First-principles data

r²SCAN predicts that Cs2Cu2SSe in Amm2 has a cell volume per atom of 35.3 Å³/atom.